Computed values

HSE06 on r2SCAN geometries gives an In atom (neighbours O at 2.12, 2.13, 2.13, 2.15 and 2.18 Å; nearest metal Zn at 2.98 Å; 4.74 Å from the defect) at an O vacancy (charge +1; the missing O was bonded to 1 In and 2 Zn; nearest metals In at 1.7 Å, Zn at 2.1 Å, Zn at 2.7 Å, In at 3.6 Å and In at 3.6 Å) in non-crystalline In-Zn oxide of metal composition In:Zn = 5:1 (remark: a learned potential made the glass; this form is never the stable one in HSE06) a s-like net spin within the atom's PAW radius of 0.002 electrons, an atomic p spin population (PAW sphere) of 0.002 electrons and a d-orbital spin population in the atom's PAW sphere of 0.001 electrons.
HSE06 hybrid DFT predicts that a stack of Al2O3 on cation-terminated In0.5Ga0.5As(001) (interface 2, the lower cation-terminated (001) face of In0.5Ga0.5As against Al2O3) (remark: one small model of the interface; the alloy is an ordered stand-in; this method missed its lab check) has a height of the In0.5Ga0.5As valence band maximum above that of amorphous Al2O3 of 1.93 eV and an E_CBM(a-Al2O3) − E_CBM(In0.5Ga0.5As) of 2.99 eV.
harmonic transition-state theory on optB88-vdW//rev-vdW-DF2 gives the splitting of adsorbed SiHI2 into adsorbed SiHI and one iodine adatom on the silicon-terminated (210) face of TiSi (axis lengths b < c < a) (remark: the same calculation in rev-vdW-DF2 missed its lab check on barriers; the path may not begin at the reactant's pose) a log10 of the reverse rate coefficient in s⁻¹ per surface site at 300 °C, for unit coverages of the reacting species of 11.7.
HSE06 ΔSCF on r2SCAN+rVV10 geometries predicts that a surface Al atom (bonded to 5 O, and to Cl of the adsorbate; 2.0 Å below the adsorbate-free surface's top heavy atom) beside intact adsorbed ZrCl4 on amorphous Al2O3 with 7.2 OH per nm² (coverage 0.90 per nm²) (remark: its lab check passed, but had no case like this; one small patch, and a learned potential made the glass; the surface is metastable, as it has a lower form; a bond of the surface opens) has a ΔE_B(Al 2p3/2) relative to the substrate line of 0.59 eV.